{"compound": "SrCa2Mg6N6", "space_group": "P-31m, trigonal", "method": "DFT (PBEsol)", "hole mass (harmonic mean over directions) [m_e]": 0.475, "shear modulus (Hill average) [GPa]": 76.17, "Young's modulus (Hill average) [GPa]": 184.0, "highest zone-centre vibration of the computed cell [cm⁻¹]": 536.4, "energy of mixing from SrMg2N2 and CaMg2N2 in the P-3m1 structure [meV/atom]": 8.605, "Poisson's ratio (Hill average)": 0.208}
{"compound": "CdZn3Se2STe", "space_group": "Cm, monoclinic", "method": "vdW-DF3-opt1", "hole mass (harmonic mean over directions) [m_e]": 0.216}
{"compound": "Cd4Zn2Se3STe2", "space_group": "C2", "method": "DFT (PBEsol)", "hole mass (harmonic mean over directions) [m_e]": 0.147, "shear modulus (Hill average) [GPa]": 18.12, "Young's modulus (Hill average) [GPa]": 48.76, "highest zone-centre vibration of the computed cell [cm⁻¹]": 263.1, "energy of mixing from Cd2ZnS2Te and Cd2ZnSe2Te in the Imm2 structure [meV/atom]": 1.291, "Poisson's ratio (Hill average)": 0.346}
{"compound": "MnAlSi", "space_group": "Pnma, orthorhombic", "method": "HLE16", "remark": "doubtful", "hole mass (harmonic mean over directions) [m_e]": 1.498}